{"compound": "hexagonal Mg2PtSi", "space_group": "P63/mmc, hexagonal", "system": "element: Pt", "method": "r²SCAN, with a core hole", "average Pt 4f7/2 binding energy (core-hole method) [eV]": 73.13, "range of Pt 4f7/2 core-level binding energies across sites [eV]": 0.00}